First-principles data

formula	symmetry	functional	result
tetragonal Y₂SO₆	I4̄2m, tetragonal	r²SCAN	average volume per atom 12.6 Å^3/atom
monoclinic Y₂S₂Se	C2, monoclinic	r²SCAN	hole effective mass (harmonic mean over directions) 0.520 m₀; energy relative to the Immm ordering 17.87 meV atom⁻¹
GeBi2Sb2S7	P-3m1	r2SCAN+rVV10	electron effective mass m* 0.25 m₀
SnCd3SeTe3	R3m	PET-OMAD-S (machine-learned potential)	second-order elastic constant C11 38.54 GPa; second-order elastic constant C12 45.79 GPa; second-order elastic constant C13 30.71 GPa; second-order elastic constant C33 39.62 GPa; second-order elastic constant C44 -15.77 GPa